r²SCAN gives Ge$_{5}$Si$_{4}$C (space group Cm, #8) a density of electronic states g(E) within roughly 0.4 eV on either side of the Fermi level of 0.059 states/eV per atom.